We ran GGA-PBE on GdY2Fe9 (R3m) and found that its crystallographic density D_x is 7.620 g/cm³, its average distance from each atom to its closest neighbor is 2.583 Å, its lattice constant a is 5.093 Å, its lattice parameter c is 24.38 Å, its average distance d_avg from Y to the 16 nearest atoms is 3.086 Å and its average distance d_avg from Gd to the 16 nearest atoms is 3.057 Å.

When BaSrIn2O5 (Cm) is calculated with GGA-PBE (remark: doubtful), the harmonic mean of the directional hole effective masses is 0.796 m₀.